Simulation summary

compound & symmetry & theory & remark & theoretical bandgap [eV] \\
\hline
Cs2EuCl4 & I4/mmm & DFT-HSE06 & - & 2.92 \\
Ba4Y2Cu6O13 (YBCO6.5) & Fmmm & DFT-HSE06 & - & 2.34 \\
CoBrF & C2/m & DFT-HSE06 & - & 3.62 \\
C12H14N4O4 & Fdd2 & r2SCAN+rVV10 & - & 3.04 \\
Ag2InBSe4 & I-4 & DFT-HSE06 & - & 1.51 \\
Ba4Sn3MoO12 & I4/mmm & DFT-HSE06 & - & 1.90 \\
NaGdHgF6 & P3 & DFT-HSE06 & - & 5.38 \\
Zr3Ni & Pnma & DFT-r2SCAN & - & 0.00 \\
BaErAgS3 & C2/m & DFT-HSE06 & 4f levels left out & 1.86 \\
ZnFeP2O7 & P-1 & DFT-HSE06 & - & 4.11 \\
KTl2V3F12 & R-3m & r2SCAN+U & - & 1.30 \\
HfRh3H & Pm-3m & DFT-HSE06 & - & 0.00 \\
ordered Cs0.375Rb0.625H & R-3m & r2SCAN+rVV10 & - & 2.51 \\
Ba5(O2)(PO4)3 & P63/m & DFT-HSE06 & - & 2.53 \\
1T-hafnium ditelluride & - & DFT-HSE06 & - & 0.00 \\
Tl3AsPo3 & R3m & DFT-HSE06 & - & 0.00 \\
Nb2Co2AlSb & I-42d & DFT-HSE06 & - & 1.21 \\
TlHoS2 & R-3m & DFT-HSE06 & 4f levels left out & 1.98 \\
Co2Mn3Cr3O16 & Cm & DFT-HSE06 & - & 0.08 \\
RbGdCl4 & P-1 & DFT-HSE06 & - & 5.86 \\
LaCuIn5 & P4/mmm & DFT-r2SCAN & - & 0.00 \\
Y4ScIn3 & R-3m & DFT-r2SCAN & - & 0.00 \\
C24H26N4Ni2O16 & P-1 & DFT-HSE06 & - & 3.56 \\
Pt3V2S8 & Pbam & DFT-HSE06 & - & 0.79 \\